We ran r²SCAN+rVV10 with HSE06 band edges on Al(111) on AlF3(01−12) and found that its electron barrier is 2.44 eV.
We ran a dielectric-dependent hybrid+SOC on a LaxBi1−xAlO3 (x = 0.5)/LaAlxSc1−xO3 (x = 0.75) heterostructure, strained to BiAl0.25Ga0.75O3 (001) and found that its hole barrier from the first layer into the second is 0.343 eV, its calculated first layer's gap is 4.344 eV and its calculated second layer's gap is 5.886 eV.
We ran r²SCAN with HSE06 band edges on a-HfO2 with a crystalline TaTiN2 overlayer, interfacial oxygen 2 nm⁻² (remark: a learned potential made the glass; doubtful) and found that its hole barrier is 4.069 eV.
We ran a dielectric-dependent hybrid+SOC on a β-Ga2O3/β-Al0.25In0.25Ga1.5O3 heterostructure, strained to β-Ga2O3 (001) and found that its electron barrier from the first layer into the second is 0.003 eV, its calculated first layer's gap is 5.041 eV and its calculated second layer's gap is 5.036 eV.
We ran HSE06+SOC on Al0.625Ga0.375Sb/Zn0.9375Cd0.0625Te on Al0.0625Ga0.9375Sb(110) (remark: this method failed a lab check: barrier for electrons) and found that its electron barrier from the first layer into the second is 0.063 eV.
We ran r²SCAN+rVV10 on I4/mcm Hf2Si(001) on Pn-3m SiC2N4(100) and found that its shortest distance across is 2.10 Å and its interface dipole is -1.50 eV.
When NiSi on a Si(111) substrate, with interfacial Ag is calculated with r²SCAN with HSE06 band edges (remark: this method failed its lab check), the electron barrier is 0.55 eV and the hole barrier is 0.57 eV.
When AuSn(0001) (P63/mmc) on top of Xe(111) (Fm-3m) is calculated with r²SCAN+rVV10 (remark: this method failed a lab check: work of separation), the work of separation is 0.26 J/m².
When an a-Al0.7Ga0.3O1.09N0.27/Ge gate stack is calculated with r²SCAN with hybrid band edges (remark: a learned potential made the glass; this method failed its lab check), the electron barrier is 1.652 eV and the hole barrier is 2.66 eV.
We ran r²SCAN+rVV10 on Pm-3m ErMg(100) on Fm-3m MgO(100) and found that its shortest distance across is 2.43 Å and its interface dipole is 1.89 eV.
When a film of Si(111) (Fd-3m) on Mg2Ge(111) (Fm-3m) is calculated with r²SCAN+rVV10 with HSE06 band edges, the valence offset (film less substrate) is -0.23 eV and the conduction offset (film less substrate) is 0.46 eV.
When TiNi2Ga on an AlP(001) substrate is calculated with DFT (r2SCAN), the interface energy is 0.36 J/m².
We ran HSE06+SOC on a ZnSe/Ge heterostructure, strained to GaAs (110) (remark: this method failed a lab check: barrier for electrons) and found that its electron barrier from the first layer into the second is -0.052 eV. In the lab, the interface of Ge with ZnSe shows a conduction band offset of 0.51 eV (ZnSe's edge is the higher, average of several measurements, amorphous and crystalline Ge, photoemission).
We ran DFT (r2SCAN) on a-ZrO2 with a Fe3Mo overlayer (remark: a learned potential made the glass) and found that its work function of the parted electrode is 4.162 eV and its unrelaxed work of separation is 2.628 J/m².
We ran r²SCAN+rVV10 with HSE06 band edges on the Ta4AlC3(0001) (P63/mmc)/CuI(111)A (F-43m) contact (remark: this method failed a lab check: a barrier's change between two metals on one substrate) and found that its electron barrier is 1.10 eV and its hole barrier is 1.45 eV.
When Rh(111) on YVO4(110) is calculated with r²SCAN+rVV10 with HSE06 band edges, the electron barrier is 0.67 eV.